Computed values

crystal; space group; system; method; result
MgSe8Zn7; F-43m; Cr atom occupying a Zn lattice site, ordered compound, not a random alloy, Wyckoff site 4b, 4 × Se at d_avg = 2.47 Å; r²SCAN; "Bader charge of the Cr atom in charge state +2 1.28 e; Bader charge of the Cr atom in charge state +1 1.25 e; Bader charge of the Cr atom in charge state 0 1.12 e; Bader charge of the Cr atom in charge state -1 0.81 e"
Al3As4In; P-43m; Cr atom occupying an In lattice site, atomically ordered alloy; r²SCAN; "Bader charge of the Cr atom in charge state +1 1.05 e; Bader charge of the Cr atom in charge state 0 1.04 e; Bader charge of the Cr atom in charge state -1 0.95 e; Bader charge of the Cr atom in charge state -2 0.75 e"